crystal, space group, functional, result
K2Si3O7, Cmc2_1, r2SCAN meta-GGA, average surface energy of the equilibrium crystal shape 0.54 J/m2; area fraction of the dominant facet family in the Wulff shape 60 %; E_form (5 nm NP) -2.687 eV/atom
KMn5Ge3, P4/mmm, r2SCAN meta-GGA, average surface energy of the equilibrium crystal shape 0.65 J/m2; area fraction of the dominant facet family in the Wulff shape 50 %; flatness of the equilibrium crystal habit 2.75; elongation of the equilibrium crystal shape 1; sphericity of the Wulff shape 0.78; E_form (5 nm NP) -0.012 eV/atom